{"formula": "gaseous Al(CH3CH(CH3)O)Cl2", "xc": "ωB97X-D3(BJ)", "dipole moment [D]": 2.37}
{"formula": "an isolated pair of neutral Mn and Pd atoms", "case": "lowest electronic state found, positive if the Pd end is positive", "xc": "scalar-relativistic r2SCAN", "dipole moment (0.25 Å apart) [D]": -1.77, "dipole moment (0.3 Å apart) [D]": 0.63, "dipole moment (0.35 Å apart) [D]": 1.57, "dipole moment (0.4 Å apart) [D]": 1.41, "dipole moment (0.45 Å apart) [D]": 1.61, "dipole moment (0.5 Å apart) [D]": 2.32}
{"formula": "gaseous B(SiH3)3", "xc": "PBE0-D3(BJ)", "dipole moment [D]": 0.10, "HOMO energy [eV]": -7.99, "theoretical HOMO-LUMO gap [eV]": 4.84, "zero-point energy [kJ/mol]": 201.5, "standard entropy at 298 K [J/(mol K)]": 390, "harmonic wavenumber of the strongest infrared band [cm-1]": 875}
{"formula": "gaseous Ir(CH2CHCH2)(SiH2Cl)Cl(CO)2", "xc": "ωB97X-D3(BJ)", "dipole moment [D]": 4.80}
{"formula": "gaseous W2Br8S2", "case": "from the crystal with space group P21/c, 2 formula units per primitive cell", "xc": "rev-vdW-DF2", "dipole moment [D]": 0.00, "lowest harmonic wavenumber [cm-1]": 29, "mean W-S bond length [Å]": 2.101, "mean W-Br bond length [Å]": 2.621}
{"formula": "gaseous Ge(NEt2)4", "xc": "PBE0-D3(BJ)", "dipole moment [D]": 0.34, "HOMO energy [eV]": -5.85, "theoretical HOMO-LUMO gap [eV]": 5.64, "zero-point energy [kJ/mol]": 1464.8, "standard entropy at 298 K [J/(mol K)]": 774, "harmonic wavenumber of the strongest infrared band [cm-1]": 3121}
{"formula": "gaseous C4H14N2Si2 (SMILES CN(C)N1[SiH2]CC[SiH2]1)", "case": "from the crystal with space group P21/c, 4 formula units per primitive cell", "xc": "rev-vdW-DF2", "dipole moment [D]": 0.59, "lowest harmonic wavenumber [cm-1]": 45, "mean Si-N bond length [Å]": 1.750, "mean Si-C bond length [Å]": 1.890}
{"formula": "gaseous Ti(iPr)(OMe)3", "xc": "PBE0-D3(BJ)", "dipole moment [D]": 1.58, "HOMO energy [eV]": -6.35, "theoretical HOMO-LUMO gap [eV]": 5.92, "zero-point energy [kJ/mol]": 569.7, "standard entropy at 298 K [J/(mol K)]": 557, "harmonic wavenumber of the strongest infrared band [cm-1]": 1205}
{"formula": "pair of neutral Ar and Ga atoms in vacuum", "case": "lowest state found, positive when the dipole vector (− to +) points toward Ga", "xc": "scalar-relativistic r2SCAN", "dipole moment (3 Å apart) [D]": -0.71, "dipole moment (3.25 Å apart) [D]": -0.44}
{"formula": "gaseous HfF3I", "xc": "ωB97X-D3(BJ)", "dipole moment [D]": 0.33}
{"formula": "gaseous ZrEtCl3", "case": "name: trichloro(ethyl)zirconium", "xc": "ωB97M-V without VV10//ωB97X-D3(BJ)", "dipole moment [D]": 1.71}
{"formula": "an isolated pair of neutral V and Pb atoms", "case": "lowest electronic state found, positive if the Pb end is positive", "xc": "scalar-relativistic r2SCAN", "dipole moment (0.7 Å apart) [D]": -2.63, "dipole moment (0.8 Å apart) [D]": -2.26, "dipole moment (0.9 Å apart) [D]": -2.43, "dipole moment (1 Å apart) [D]": -3.04, "dipole moment (1.1 Å apart) [D]": -5.51, "dipole moment (1.2 Å apart) [D]": -5.53}
{"formula": "gaseous SiH2(OiPr)", "case": "name: dihydrido(isopropoxo)silicon", "xc": "ωB97M-V without VV10//ωB97X-D3(BJ)", "dipole moment [D]": 1.44}
{"formula": "gaseous AlMe2Ph", "xc": "PBE0-D3(BJ)", "dipole moment [D]": 0.02, "HOMO energy [eV]": -7.23, "theoretical HOMO-LUMO gap [eV]": 6.16, "zero-point energy [kJ/mol]": 423.7, "standard entropy at 298 K [J/(mol K)]": 428, "harmonic wavenumber of the strongest infrared band [cm-1]": 747}
{"formula": "gaseous InHCl", "case": "name: chlorohydridoindium", "xc": "ωB97M-V without VV10//ωB97X-D3(BJ)", "dipole moment [D]": 2.81}
{"formula": "gaseous HfI2", "case": "name: hafnium diiodide", "xc": "ωB97M-V without VV10//ωB97X-D3(BJ)", "remark": "spin-contaminated", "dipole moment [D]": 0.00}
{"formula": "gaseous Ta(iPr)F4", "xc": "PBE0-D3(BJ)", "dipole moment [D]": 2.32, "HOMO energy [eV]": -8.33, "theoretical HOMO-LUMO gap [eV]": 6.26, "zero-point energy [kJ/mol]": 266.9, "standard entropy at 298 K [J/(mol K)]": 448, "harmonic wavenumber of the strongest infrared band [cm-1]": 646}
{"formula": "an isolated pair of neutral In and Pb atoms", "case": "lowest electronic state found, positive if the Pb end is positive", "xc": "scalar-relativistic r2SCAN", "dipole moment (0.4 Å apart) [D]": 0.50, "dipole moment (0.45 Å apart) [D]": 0.49, "dipole moment (0.5 Å apart) [D]": 3.01, "dipole moment (0.6 Å apart) [D]": 1.30, "dipole moment (0.7 Å apart) [D]": 0.14, "dipole moment (0.8 Å apart) [D]": -0.27}
{"formula": "gaseous Pt(CH2CHCH2)2", "xc": "ωB97X-D3(BJ)", "dipole moment [D]": 0.32}
{"formula": "gaseous [Be(NH2)2]2", "xc": "PBE0-D3(BJ)", "dipole moment [D]": 0.01, "HOMO energy [eV]": -6.40, "theoretical HOMO-LUMO gap [eV]": 5.89, "zero-point energy [kJ/mol]": 292.8, "standard entropy at 298 K [J/(mol K)]": 359, "harmonic wavenumber of the strongest infrared band [cm-1]": 1158}
{"formula": "gaseous [Ga(iBu)3]2", "xc": "PBE0-D3(BJ)", "dipole moment [D]": 0.00, "HOMO energy [eV]": -6.87, "theoretical HOMO-LUMO gap [eV]": 5.69, "zero-point energy [kJ/mol]": 1909.8, "standard entropy at 298 K [J/(mol K)]": 968, "harmonic wavenumber of the strongest infrared band [cm-1]": 3113}
{"formula": "gaseous ZnMe(OSiMe3)", "xc": "PBE0-D3(BJ)", "dipole moment [D]": 1.54, "HOMO energy [eV]": -7.54, "theoretical HOMO-LUMO gap [eV]": 6.95, "zero-point energy [kJ/mol]": 395.3, "standard entropy at 298 K [J/(mol K)]": 477, "harmonic wavenumber of the strongest infrared band [cm-1]": 1026}
{"formula": "gaseous Zr(MeCp)2Me(OMe)", "xc": "PBE0-D3(BJ)", "dipole moment [D]": 1.72, "HOMO energy [eV]": -6.19, "theoretical HOMO-LUMO gap [eV]": 5.75, "zero-point energy [kJ/mol]": 790.4, "standard entropy at 298 K [J/(mol K)]": 577, "harmonic wavenumber of the strongest infrared band [cm-1]": 1215}
{"formula": "gaseous Ga(dmap)2Cl", "case": "from the crystal with space group P-1, 2 formula units per primitive cell", "xc": "rev-vdW-DF2", "dipole moment [D]": 2.19, "lowest harmonic wavenumber [cm-1]": 30, "mean Ga-Cl bond length [Å]": 2.221, "mean Ga-O bond length [Å]": 1.868, "mean Ga-N bond length [Å]": 2.201}